First-principles data

crystal & symmetry & system & theory & remark & formation energy [eV per atom] \\
\hline
PdPtNi2Si4 & P1, #1 & P1 atomic arrangement with 67% mixed pairs & MACE-MPA-0 (machine-learned potential) & - & -0.56 \\
Ti3GeN2 & P6_3/mmc, #194 & - & HSE & doubtful: it includes the strain energy of another functional's geometry & -1.48 \\
PSeCl & P2_1/m, #11 & - & DFT-LDA & - & -0.33 \\
Cd2Hg3S4Se & Imm2, #44 & - & HSE & - & -0.43 \\
CdHgZn2S4 & P1, #1 & - & r²SCAN & - & -0.72 \\
Au3AgIn3Sb2 & I-4m2 & - & r²SCAN+SOC & doubtful: it includes the strain energy of another functional's geometry & -0.13 \\
AuSnAs & C2, #5 & - & TM & doubtful: it relaxed to a cell whose proportions differ from the given one's by over 8% & -0.03 \\
MgCrIn4Se8 & R3m, #160 & - & SCAN+rVV10 & doubtful: it includes the strain energy of another functional's geometry & -0.72 \\
Sr2Ir4CuSb3 & P-4m2 & - & r²SCAN & - & -0.51 \\
In3AlP2As2 & Cmm2 & - & PET-OMat-S (machine-learned potential) & - & -0.30 \\
Y2As & P4/nmm & - & SCAN & doubtful: it includes the strain energy of another functional's geometry & -1.06 \\
VCo2 & Immm, #71 & - & RPA@PBEsol & doubtful: it includes the strain energy of another functional's geometry & -0.02 \\